Simulation summary

| Crystal | Space group | System | Functional | Remark | Result |
|---|---|---|---|---|---|
| orthorhombic W3VSi5 | #44 | - | SevenNet-0 (machine-learned potential) | - | lowest optical phonon at the zone centre (negative if imaginary) 57.71 cm⁻¹ |
| orthorhombic PrNi2Cd2Al8 | #63 | - | DFT-PBE | - | volume 17.0 Å³/atom |
| delafossite LuAgO2 | - | - | DFT-PBE | - | mean electron mass 0.47 m_e |
| AgInSnO4 | Pmc21 | - | MACE-MPA-0 (machine-learned potential) | - | energy of formation -1.28 eV/atom |
| tetragonal W2Ge3C5 | #119 | - | DFT-r2SCAN | - | density of states within about 0.2 eV of the Fermi level 0.332 states/eV per atom |
| ZrN | P63/mmc | +1% uniaxial strain along [0001] | AM05 | doubtful | mean Fermi velocity 4.751 10⁵ m/s |
| tetragonal Ru4Pt2NiAl7 | #99 | +1.2% uniaxial strain along [110] | MACE-MPA-0 (machine-learned potential) | - | volume 13.7 Å³/atom |
| rhombohedral IrCoSi4 | #166 | - | MACE-MPA-0 (machine-learned potential) | - | elastic constant C44 39.46 GPa; Poisson's ratio (Hill average) 0.399; longitudinal speed of sound in a polycrystal 5.653 km/s; transverse speed of sound in a polycrystal 2.319 km/s; elastic Debye temperature 322.1 K |